Computed values

Task: estimate the LC-ωPBE-D3(BJ)/SMD//B3LYP-D4 result for the aqueous reaction C2H8O2Si2 (SMILES C[Si]1(C)O[SiH2]O1) + HF → SiF(CH3)2(OSiH2OH) (undissociated molecules at 1 mol/L in pure water, no explicit solvent) (remark: checked against only a few measurements; the continuum hydrates HF too weakly).
Answer: ΔrG(25 °C) -116.0 kJ mol⁻¹

Task: estimate the B3LYP-D4/C-PCM result for the second intermediate in the aqueous cleavage of the Si-N bond of Si(NH2)3-N(SiH3)2 (a cluster model of silicon nitride) by HF2⁻ with NH4⁺ (3 further explicit waters, etchant at 1 mol/L, its parts already together, associative path; at this point: adduct).
Answer: angle subtended at the central atom by the added group and the leaving group 111 degrees

Task: estimate the HSE06 (relaxed in HSE06) + transition-state theory with r²SCAN prefactors result for interstitial H in amorphous InGaZnO4 of low density (5.24 g/cm³) (168-atom sample no. 1) (remark: a learned potential made the glass; the activation energy is too high, to judge by measurements).
Answer: log10 of the defect diffusion coefficient in cm²/s at 100 °C, with the Fermi level at the CBM and trapping at charge -1 -19.0, log10 of the defect diffusion coefficient in cm²/s at 200 °C, with the Fermi level at the CBM and trapping at charge -1 -15.2, log10 of the defect diffusion coefficient in cm²/s at 300 °C, with the Fermi level at the CBM and trapping at charge -1 -12.7 and log10 of the defect diffusion coefficient in cm²/s at 400 °C, with the Fermi level at the CBM and trapping at charge -1 -10.9

Q: What does LDA on r²SCAN+rVV10 geometries give for a free-standing (001) slab of polar orthorhombic (Pca21) Hf0.5Zr0.5O2 with 6 cation layers (polar axis c, Hf and Zr in alternating planes, 1×2 cell, with 2 OH⁻ on the positive face and 2 H⁺ on the negative face, doped with 2 Sm for Hf and 1 O vacancy per 53 Å² cell, dopants in the outermost cation layer at the positive face) (remark: the same calculation in r2SCAN+rVV10 missed its lab check; includes a lasting rearrangement of the host; the doped film is only metastable with the dopants in the middle; includes a rearrangement of a face with the dopants in the middle)?
A: The energy of segregation from the centre of the film (negative if favourable) is -0.368 eV per Sm.

Q: What does BEEF-vdW on rev-vdW-DF2 geometries give for an ordered monolayer of the phosphonic acid C11H25O3P (R-PO(OH)2 → RPO3H* + ½ H2, R = undecyl) on bare Al(111) (4.84 molecules per nm², 1 per cell) (remark: this kind of calculation missed its lab check; such changes were mostly too negative; a thicker slab binds a little more weakly)?
A: The work function change upon coating is -1.97 eV.

Q: What does rev-vdW-DF2 give for the band of the bend of OH bonded to Si (mixed with the Si-O stretch of OH bonded to Si; the 3rd highest in wavenumber of 3 such; 2 modes per cell) at the reacting site after the step O-H* + Si(nPr)(OMe)3 → O-Si(OMe)3* + C3H8 on α-cristobalite SiO2(101) with 4.9 single silanols per nm² (1.6 nm² cell) (remark: such values missed their lab check in r2SCAN+rVV10; the product may have lower forms)?
A: The intensity-weighted centroid of the harmonic frequencies is 890 cm-1.

Q: What does r2SCAN give for In1 N1 in P63mc, #186 (hexagonal wurtzite, tensile loading parallel to [0001], cell otherwise free to deform)?
A: The tensile Cauchy stress σ at a strain of 15% is 24.8 GPa, the tensile Cauchy stress σ at a strain of 16.3% is 25.0 GPa, the tensile Cauchy stress σ at a strain of 16.9% is 25.0 GPa, the tensile Cauchy stress σ at a strain of 17.5% is 24.7 GPa, the tensile Cauchy stress σ at a strain of 18.1% is 24.4 GPa and the tensile Cauchy stress σ at a strain of 18.8% is 23.8 GPa.

Task: estimate the LAK on r²SCAN geometries result for a Ga atom (bonded to 4 O; 3.33 Å from the defect) at interstitial H (charge -1; as H on metal; nearest metals Ga at 1.6 Å, Zn at 2.5 Å, Zn at 3.0 Å, Zn at 3.1 Å and Zn at 3.2 Å) in a-GaZnO (Ga:Zn = 2:1) (remark: such values missed their lab check; a learned potential made the glass; usually not the lowest form at this charge).
Answer: ⁷¹Ga quadrupole coupling C_Q (eQV_zz/h) -14.9 MHz

Task: estimate the DD-PBE0 on HSE06 geometries result for an Ag_{Si} center in zinc-blende Si0.5Ge0.5 (an ordered alloy, charge -1, spin 1, about C3v symmetry, nucleus: Ge with 3 Si at 2.36 to 2.37 Å and 1 Ag at 2.44 Å, 2.44 Å from the atom with the most spin) (remark: the ground state is unsure; rough, as it's sensitive to the k-mesh; the isotropic part lacks core polarization).
Answer: isotropic ⁷³Ge hyperfine constant 5.19 MHz and b(⁷³Ge) (hyperfine tensor with A∥ = a + 2b) 0.16 MHz

Q: What does PBEsol on r²SCAN geometries give for vacancy-mediated migration of Ge in Mo3 Si1 in Pm-3n, #223 (on the Mo sublattice, in a pair with one Mo vacancy) (remark: not checked against measurements)?
A: The solute–vacancy binding enthalpy at 0 K (positive when the pair is bound) is 0.60 eV.

Q: What does DD-PBE0 + transition-state theory with r²SCAN prefactors give for an O vacancy in amorphous In-Ga oxide (In:Ga = 1:2) (mean over sites) (remark: a learned potential made the glass; not checked against measurements; in r2SCAN it would probably ionise first at most sites; a larger cell would probably lower r2SCAN's barrier at most sites)?
A: The log₁₀ Γv (Γv in s⁻¹), minimum-barrier vacancy hop, charge 0, T = 100 °C is -10.0 and the log₁₀ Γv (Γv in s⁻¹), minimum-barrier vacancy hop, charge 0, T = 400 °C is 0.5.

Q: What does HSE06 give for N-on-O substitution close to the Al2O3/Al0.25Ga0.75N(0001) heterointerface (1.1 Å deep in a-Al2O3 on N-face Al0.25Ga0.75N (000-1), interface 2, 3 Al neighbours) (remark: one site in one model; this method missed its lab check)?
A: The Franck–Condon (vertical) charge transition level, 0 → -1, above the Al0.25Ga0.75N valence band edge is 3.15 eV, the E(q = -1, geometry of q = 0) − E(q = -1, relaxed geometry) is 0.99 eV, the Franck–Condon (vertical) charge transition level, -1 → 0, above the Al0.25Ga0.75N valence band edge is 1.20 eV, the E(q = 0, geometry of q = -1) − E(q = 0, relaxed geometry) is 0.95 eV and the configuration-coordinate difference ΔQ between the 0 and -1 charge states is 1.4 amu^½ Å.